First-principles data

- FeOF in P4_2/m: r2SCAN+U gap slope with pressure 3.9 meV/GPa, calculated gap slope with log volume -0.57 eV, calculated least direct gap slope with log volume -0.04 eV, log moment slope with log volume 0.10, hydrostatic bulk modulus 144 GPa
- Rb2Cu2ZrTe4 in C222: r2SCAN+rVV10 gap slope with pressure -90.0 meV/GPa, calculated gap slope with log volume 2.44 eV, calculated least direct gap slope with log volume 1.36 eV, hydrostatic bulk modulus 27.1 GPa
- C14H18N4O12Zn in P-1: r2SCAN+rVV10 gap slope with pressure -60.9 meV/GPa, calculated gap slope with log volume 1.06 eV, calculated least direct gap slope with log volume 0.81 eV, hydrostatic bulk modulus 17.5 GPa
- Cs2GeSe3 in C2/m: r2SCAN+rVV10 gap slope with pressure 20.8 meV/GPa, calculated gap slope with log volume -0.30 eV, calculated least direct gap slope with log volume -0.73 eV, hydrostatic bulk modulus 14.7 GPa